Computed values

crystal & system & theory & remark & result \\
\hline
cyclo[C(C(C)(CH2))CHCHC(CO)CHCH] adsorbed on Ru(10-11) & - & rev-vdW-DF2 & this method missed its lab check & ΔE$_f$ (vs. CH$_4$(g), H$_2$O(g), H$_2$(g)) 7.84 eV \\
Al(C$_2$H$_5$)(ads) on NiAl(110) with Al/Ni termination & - & RPBE//rev-vdW-DF2 & the same calculation in rev-vdW-DF2 missed its lab check & formation energy referenced to solid Al and gas-phase CH$_4$ and H$_2$ 0.90 eV \\
Cl_O in amorphous In-Ga-Zn-O (In:Ga:Zn = 4:2:3) & at an O site originally bonded to In at 2.05 Å, In at 2.10 Å, In at 2.11 Å, Fermi level at the conduction band minimum, against ½Cl2 and ½O2 & hybrid DFT (HSE06) & a learned potential made the glass; not checked against measurements; one site in one model; in a larger cell the conduction band may take its electrons; includes a lasting rearrangement of the glass & energy required to form the defect in charge state -1 3.33 eV \\
CH adsorbed on Ru/Si-terminated CsCl-type RuSi(110) & - & r2SCAN+rVV10//rev-vdW-DF2 & the same calculation in rev-vdW-DF2 missed its lab check & formation energy referenced to gas-phase CH$_4$ and H$_2$ 1.69 eV \\
CHC_ads on molybdenum (111) & - & r2SCAN+rVV10//rev-vdW-DF2 & the same calculation in rev-vdW-DF2 missed its lab check & formation energy referenced to gas-phase CH$_4$ and H$_2$ 1.42 eV \\
SiN(C(CH$_3$)(NCH(CH$_3$)$_2$))(CH(CH$_3$)$_2$)(ads) on Co(0001) & - & optB88-vdW//rev-vdW-DF2 & the same calculation in rev-vdW-DF2 missed its lab check & formation energy w.r.t. CH$_4$(g) + NH$_3$(g) + SiH$_4$(g) + H$_2$(g) 4.54 eV \\
Co(PF$_3$)$_2$(ads) on CoSi(100) with Co/Si termination & - & rev-vdW-DF2 & this method missed its lab check; a bond is so stretched that an adsorbate may be little more than its pieces; some starts fell apart, so it may be short-lived & formation energy taking Co(s), HF(g), PH$_3$(g) and H$_2$(g) as the reference states -5.38 eV \\
F_i in a-In-Ga-Zn-O (In:Ga:Zn = 3:1:1) & at a site where it rests at charge -1 as a fluoride ion, with F bonded to In at 2.23 Å, In at 2.34 Å, In at 2.53 Å, Fermi level at the conduction band minimum, against ½F2 & HISS & a learned potential made the glass; not checked against measurements; one site in one model & energy required to form the defect in charge state -1 -3.53 eV \\